Computed values

## chalcopyrite zinc silicon diphosphide (space group I-42d), temperature: 300, grain: 20, mass of: Zn, mass: 28.0
Boltzmann equation in r2SCAN, with Zn's mass set to 28 results
coherence fraction κC/(κP + κC) at 300 K from r2SCAN BTE calculations with one element's mass modified: 0.58 %
four-phonon scattering fraction for heat-carrying modes at 300 K from the Boltzmann transport equation with r2SCAN and an altered atomic mass for one element: 5.9 %
κ-weighted median phonon MFP at 300 K with mass substitution on one element (Boltzmann transport, r2SCAN meta-GGA): 283.0 nm
r2SCAN phonon thermal conductivity in the a direction at 300 K from Boltzmann transport theory with one element's mass artificially altered: 48.59 W/m-K
r2SCAN lattice thermal conductivity κ_lat in the b direction at 300 K from the Boltzmann transport equation with one element's mass altered: 48.59 W/m-K
c-axis lattice thermal conductivity at 300 K from the Boltzmann transport equation in r2SCAN with the atomic mass of one element altered: 50.16 W/m-K

## MoP2S2 (space group P3m1), temperature: 300, mass of: P, mass: 80.0
Boltzmann equation in r2SCAN+rVV10, with P's mass set to 80 results
coherence fraction κC/(κP + κC) at 300 K from r2SCAN BTE calculations with one element's mass modified: 0.00 %
four-phonon scattering fraction for heat-carrying modes at 300 K from the Boltzmann transport equation with r2SCAN and an altered atomic mass for one element: 10.0 %
κ-weighted median phonon MFP at 300 K with mass substitution on one element (Boltzmann transport, r2SCAN meta-GGA): 98.1 nm
r2SCAN phonon thermal conductivity in the a direction at 300 K from Boltzmann transport theory with one element's mass artificially altered: 67.90 W/m-K
r2SCAN lattice thermal conductivity κ_lat in the b direction at 300 K from the Boltzmann transport equation with one element's mass altered: 67.90 W/m-K
c-axis lattice thermal conductivity at 300 K from the Boltzmann transport equation in r2SCAN with the atomic mass of one element altered: 0.72 W/m-K

## ZnSiSb2 (space group I-42d), temperature: 300, mass of: Si, mass: 118.7
Boltzmann equation in r2SCAN, with Si's mass set to 118.7 results
coherence fraction κC/(κP + κC) at 300 K from r2SCAN BTE calculations with one element's mass modified: 1.00 %
four-phonon scattering fraction for heat-carrying modes at 300 K from the Boltzmann transport equation with r2SCAN and an altered atomic mass for one element: 11.6 %
κ-weighted median phonon MFP at 300 K with mass substitution on one element (Boltzmann transport, r2SCAN meta-GGA): 201.1 nm
r2SCAN phonon thermal conductivity in the a direction at 300 K from Boltzmann transport theory with one element's mass artificially altered: 17.11 W/m-K
r2SCAN lattice thermal conductivity κ_lat in the b direction at 300 K from the Boltzmann transport equation with one element's mass altered: 17.11 W/m-K
c-axis lattice thermal conductivity at 300 K from the Boltzmann transport equation in r2SCAN with the atomic mass of one element altered: 17.83 W/m-K

## NaMgBrCl2 (space group Pnma), temperature: 300, mass of: Br, mass: 35.5
Boltzmann equation in r2SCAN, with Br's mass set to 35.5 results
coherence fraction κC/(κP + κC) at 300 K from r2SCAN BTE calculations with one element's mass modified: 30.00 %
four-phonon scattering fraction for heat-carrying modes at 300 K from the Boltzmann transport equation with r2SCAN and an altered atomic mass for one element: 14.0 %
κ-weighted median phonon MFP at 300 K with mass substitution on one element (Boltzmann transport, r2SCAN meta-GGA): 8.5 nm
r2SCAN phonon thermal conductivity in the a direction at 300 K from Boltzmann transport theory with one element's mass artificially altered: 1.53 W/m-K
r2SCAN lattice thermal conductivity κ_lat in the b direction at 300 K from the Boltzmann transport equation with one element's mass altered: 1.38 W/m-K
c-axis lattice thermal conductivity at 300 K from the Boltzmann transport equation in r2SCAN with the atomic mass of one element altered: 1.34 W/m-K

## ZnGa2SiN4 (space group I-42m), temperature: 300, grain: 20, mass of: Si, mass: 72.6
Boltzmann equation in r2SCAN, with Si's mass set to 72.6 results
coherence fraction κC/(κP + κC) at 300 K from r2SCAN BTE calculations with one element's mass modified: 0.24 %
four-phonon scattering fraction for heat-carrying modes at 300 K from the Boltzmann transport equation with r2SCAN and an altered atomic mass for one element: 3.1 %
κ-weighted median phonon MFP at 300 K with mass substitution on one element (Boltzmann transport, r2SCAN meta-GGA): 359.7 nm
r2SCAN phonon thermal conductivity in the a direction at 300 K from Boltzmann transport theory with one element's mass artificially altered: 79.50 W/m-K
r2SCAN lattice thermal conductivity κ_lat in the b direction at 300 K from the Boltzmann transport equation with one element's mass altered: 79.50 W/m-K
c-axis lattice thermal conductivity at 300 K from the Boltzmann transport equation in r2SCAN with the atomic mass of one element altered: 87.46 W/m-K

## MgZnS2 (space group P-4m2), temperature: 300, grain: 20, mass of: Zn, mass: 24.3
Boltzmann equation in r2SCAN+rVV10, with Zn's mass set to 24.3 results
coherence fraction κC/(κP + κC) at 300 K from r2SCAN BTE calculations with one element's mass modified: 0.31 %
four-phonon scattering fraction for heat-carrying modes at 300 K from the Boltzmann transport equation with r2SCAN and an altered atomic mass for one element: 13.3 %
κ-weighted median phonon MFP at 300 K with mass substitution on one element (Boltzmann transport, r2SCAN meta-GGA): 82.4 nm
r2SCAN phonon thermal conductivity in the a direction at 300 K from Boltzmann transport theory with one element's mass artificially altered: 35.43 W/m-K
r2SCAN lattice thermal conductivity κ_lat in the b direction at 300 K from the Boltzmann transport equation with one element's mass altered: 35.43 W/m-K
c-axis lattice thermal conductivity at 300 K from the Boltzmann transport equation in r2SCAN with the atomic mass of one element altered: 31.23 W/m-K

## tungstenite (tungsten(IV) sulfide) (space group P63/mmc), temperature: 300, mass of: S, mass: 67.0
Boltzmann equation in r2SCAN+rVV10, with S's mass set to 67 results
coherence fraction κC/(κP + κC) at 300 K from r2SCAN BTE calculations with one element's mass modified: 0.04 %
four-phonon scattering fraction for heat-carrying modes at 300 K from the Boltzmann transport equation with r2SCAN and an altered atomic mass for one element: 2.4 %
κ-weighted median phonon MFP at 300 K with mass substitution on one element (Boltzmann transport, r2SCAN meta-GGA): 186.4 nm
r2SCAN phonon thermal conductivity in the a direction at 300 K from Boltzmann transport theory with one element's mass artificially altered: 85.47 W/m-K
r2SCAN lattice thermal conductivity κ_lat in the b direction at 300 K from the Boltzmann transport equation with one element's mass altered: 85.47 W/m-K
c-axis lattice thermal conductivity at 300 K from the Boltzmann transport equation in r2SCAN with the atomic mass of one element altered: 3.12 W/m-K

## Mo2SiS6 (space group P-3m1), temperature: 300, mass of: Mo, mass: 183.8
Boltzmann equation in r2SCAN+rVV10, with Mo's mass set to 183.8 results
coherence fraction κC/(κP + κC) at 300 K from r2SCAN BTE calculations with one element's mass modified: 0.20 %
four-phonon scattering fraction for heat-carrying modes at 300 K from the Boltzmann transport equation with r2SCAN and an altered atomic mass for one element: 2.4 %
κ-weighted median phonon MFP at 300 K with mass substitution on one element (Boltzmann transport, r2SCAN meta-GGA): 155.1 nm
r2SCAN phonon thermal conductivity in the a direction at 300 K from Boltzmann transport theory with one element's mass artificially altered: 74.95 W/m-K
r2SCAN lattice thermal conductivity κ_lat in the b direction at 300 K from the Boltzmann transport equation with one element's mass altered: 74.95 W/m-K
c-axis lattice thermal conductivity at 300 K from the Boltzmann transport equation in r2SCAN with the atomic mass of one element altered: 1.28 W/m-K

## MgZn3S4 (space group P-43m), temperature: 300, mass of: Mg, mass: 9.0
Boltzmann equation in r2SCAN, with Mg's mass set to 9 results
coherence fraction κC/(κP + κC) at 300 K from r2SCAN BTE calculations with one element's mass modified: 1.20 %
four-phonon scattering fraction for heat-carrying modes at 300 K from the Boltzmann transport equation with r2SCAN and an altered atomic mass for one element: 10.8 %
κ-weighted median phonon MFP at 300 K with mass substitution on one element (Boltzmann transport, r2SCAN meta-GGA): 279.0 nm
r2SCAN phonon thermal conductivity in the a direction at 300 K from Boltzmann transport theory with one element's mass artificially altered: 17.20 W/m-K
r2SCAN lattice thermal conductivity κ_lat in the b direction at 300 K from the Boltzmann transport equation with one element's mass altered: 17.20 W/m-K
c-axis lattice thermal conductivity at 300 K from the Boltzmann transport equation in r2SCAN with the atomic mass of one element altered: 17.20 W/m-K

## ZnB2S4 (space group I-4), temperature: 300, mass of: Zn, mass: 9.0
Boltzmann equation in r2SCAN, with Zn's mass set to 9 results
coherence fraction κC/(κP + κC) at 300 K from r2SCAN BTE calculations with one element's mass modified: 0.28 %
four-phonon scattering fraction for heat-carrying modes at 300 K from the Boltzmann transport equation with r2SCAN and an altered atomic mass for one element: 2.7 %
κ-weighted median phonon MFP at 300 K with mass substitution on one element (Boltzmann transport, r2SCAN meta-GGA): 131.8 nm
r2SCAN phonon thermal conductivity in the a direction at 300 K from Boltzmann transport theory with one element's mass artificially altered: 33.85 W/m-K
r2SCAN lattice thermal conductivity κ_lat in the b direction at 300 K from the Boltzmann transport equation with one element's mass altered: 33.85 W/m-K
c-axis lattice thermal conductivity at 300 K from the Boltzmann transport equation in r2SCAN with the atomic mass of one element altered: 43.43 W/m-K

## NaCaTmS3 (space group Imm2), temperature: 300, mass of: Ca, mass: 173.0
Boltzmann equation in r2SCAN+rVV10, with Ca's mass set to 173 results
coherence fraction κC/(κP + κC) at 300 K from r2SCAN BTE calculations with one element's mass modified: 1.60 %
four-phonon scattering fraction for heat-carrying modes at 300 K from the Boltzmann transport equation with r2SCAN and an altered atomic mass for one element: 8.3 %
κ-weighted median phonon MFP at 300 K with mass substitution on one element (Boltzmann transport, r2SCAN meta-GGA): 58.1 nm
r2SCAN phonon thermal conductivity in the a direction at 300 K from Boltzmann transport theory with one element's mass artificially altered: 7.02 W/m-K
r2SCAN lattice thermal conductivity κ_lat in the b direction at 300 K from the Boltzmann transport equation with one element's mass altered: 7.56 W/m-K
c-axis lattice thermal conductivity at 300 K from the Boltzmann transport equation in r2SCAN with the atomic mass of one element altered: 4.33 W/m-K

## SnSi2N2 (space group Cmc21), temperature: 300, mass of: Sn, mass: 28.0
Boltzmann equation in r2SCAN, with Sn's mass set to 28 results
coherence fraction κC/(κP + κC) at 300 K from r2SCAN BTE calculations with one element's mass modified: 0.17 %
four-phonon scattering fraction for heat-carrying modes at 300 K from the Boltzmann transport equation with r2SCAN and an altered atomic mass for one element: 3.5 %
κ-weighted median phonon MFP at 300 K with mass substitution on one element (Boltzmann transport, r2SCAN meta-GGA): 491.1 nm
r2SCAN phonon thermal conductivity in the a direction at 300 K from Boltzmann transport theory with one element's mass artificially altered: 52.62 W/m-K
r2SCAN lattice thermal conductivity κ_lat in the b direction at 300 K from the Boltzmann transport equation with one element's mass altered: 73.55 W/m-K
c-axis lattice thermal conductivity at 300 K from the Boltzmann transport equation in r2SCAN with the atomic mass of one element altered: 91.27 W/m-K

## CaPo (space group P63/mmc), temperature: 300, mass of: Ca, mass: 87.6
Boltzmann equation in r2SCAN+rVV10, with Ca's mass set to 87.6 results
coherence fraction κC/(κP + κC) at 300 K from r2SCAN BTE calculations with one element's mass modified: 3.71 %
four-phonon scattering fraction for heat-carrying modes at 300 K from the Boltzmann transport equation with r2SCAN and an altered atomic mass for one element: 10.1 %
κ-weighted median phonon MFP at 300 K with mass substitution on one element (Boltzmann transport, r2SCAN meta-GGA): 25.1 nm
r2SCAN phonon thermal conductivity in the a direction at 300 K from Boltzmann transport theory with one element's mass artificially altered: 2.97 W/m-K
r2SCAN lattice thermal conductivity κ_lat in the b direction at 300 K from the Boltzmann transport equation with one element's mass altered: 2.97 W/m-K
c-axis lattice thermal conductivity at 300 K from the Boltzmann transport equation in r2SCAN with the atomic mass of one element altered: 3.61 W/m-K

## calcium tellurite (space group Pnma), temperature: 300, mass of: Ca, mass: 200.0
Boltzmann equation in r2SCAN, with Ca's mass set to 200 results
coherence fraction κC/(κP + κC) at 300 K from r2SCAN BTE calculations with one element's mass modified: 5.23 %
four-phonon scattering fraction for heat-carrying modes at 300 K from the Boltzmann transport equation with r2SCAN and an altered atomic mass for one element: 5.1 %
κ-weighted median phonon MFP at 300 K with mass substitution on one element (Boltzmann transport, r2SCAN meta-GGA): 27.4 nm
r2SCAN phonon thermal conductivity in the a direction at 300 K from Boltzmann transport theory with one element's mass artificially altered: 3.93 W/m-K
r2SCAN lattice thermal conductivity κ_lat in the b direction at 300 K from the Boltzmann transport equation with one element's mass altered: 4.98 W/m-K
c-axis lattice thermal conductivity at 300 K from the Boltzmann transport equation in r2SCAN with the atomic mass of one element altered: 4.99 W/m-K

## GeSiB7As7 (space group Pmm2), temperature: 300, mass of: Si, mass: 10.8
Boltzmann equation in r2SCAN, with Si's mass set to 10.8 results
coherence fraction κC/(κP + κC) at 300 K from r2SCAN BTE calculations with one element's mass modified: 0.03 %
four-phonon scattering fraction for heat-carrying modes at 300 K from the Boltzmann transport equation with r2SCAN and an altered atomic mass for one element: 17.7 %
κ-weighted median phonon MFP at 300 K with mass substitution on one element (Boltzmann transport, r2SCAN meta-GGA): 476.1 nm
r2SCAN phonon thermal conductivity in the a direction at 300 K from Boltzmann transport theory with one element's mass artificially altered: 373.51 W/m-K
r2SCAN lattice thermal conductivity κ_lat in the b direction at 300 K from the Boltzmann transport equation with one element's mass altered: 379.78 W/m-K
c-axis lattice thermal conductivity at 300 K from the Boltzmann transport equation in r2SCAN with the atomic mass of one element altered: 138.32 W/m-K

## sulvanite-type Cu3VTe4 (space group P-43m), temperature: 300, mass of: V, mass: 181.0
Boltzmann equation in r2SCAN, with V's mass set to 181 results
coherence fraction κC/(κP + κC) at 300 K from r2SCAN BTE calculations with one element's mass modified: 0.81 %
four-phonon scattering fraction for heat-carrying modes at 300 K from the Boltzmann transport equation with r2SCAN and an altered atomic mass for one element: 8.9 %
κ-weighted median phonon MFP at 300 K with mass substitution on one element (Boltzmann transport, r2SCAN meta-GGA): 109.6 nm
r2SCAN phonon thermal conductivity in the a direction at 300 K from Boltzmann transport theory with one element's mass artificially altered: 5.82 W/m-K
r2SCAN lattice thermal conductivity κ_lat in the b direction at 300 K from the Boltzmann transport equation with one element's mass altered: 5.82 W/m-K
c-axis lattice thermal conductivity at 300 K from the Boltzmann transport equation in r2SCAN with the atomic mass of one element altered: 5.82 W/m-K